DFT results

With PET-OMat-S (machine-learned potential), we obtain for Fe2 Mn1 Ni1 [C2/m] a shear modulus (Hill average) of 70.63 GPa and a Young's modulus (Hill average) of 160.7 GPa.